Simulation summary

Calculations on Ag_i point defect near the interface of a-HfO<sub>2</sub> on a-In<sub>3</sub>GaZn<sub>2</sub>O<sub>8</sub> (0.5 Å into the amorphous In3GaZn2O8 from interface 2, bonded to 4 O at charge +3, bonded to 3 O + 1 Zn at charge +1) with DFT (r2SCAN) (remark: one site in one model; the glass itself may hold the carrier; includes a wider rearrangement of the stack; the same calculation in HSE06 missed its lab check) yield a thermodynamic charge-state transition energy (+3/+2) measured from the valence band top of amorphous In<sub>3</sub>GaZn<sub>2</sub>O<sub>8</sub> of 0.08 eV and a thermodynamic charge-state transition energy (+2/+1) measured from the valence band top of amorphous In<sub>3</sub>GaZn<sub>2</sub>O<sub>8</sub> of 0.30 eV.
With HISS, we obtain for V_O with NH added, near the amorphous Al<sub>2</sub>O<sub>3</sub>/amorphous In<sub>3</sub>GaZn<sub>2</sub>O<sub>8</sub> interface (0.4 Å into the amorphous In3GaZn2O8 from interface 1) (remark: one site in one model; a metastable level in HSE06; the glass itself may hold the carrier; includes a wider rearrangement of the stack; the same calculation in HSE06 missed its lab check) a thermodynamic charge-state transition energy (+3/+2) measured from the valence band top of amorphous In<sub>3</sub>GaZn<sub>2</sub>O<sub>8</sub> of 2.56 eV.